Simulation summary

We ran RPBE on SnSi3 [P21/m] and found that its density of states within about 0.4 eV of the Fermi energy is 0.186 states/eV per atom.